Simulation summary

We ran r2SCAN+rVV10 on C24H18N6 (space group P-1) and found that its calculated E_g is 0.2 eV.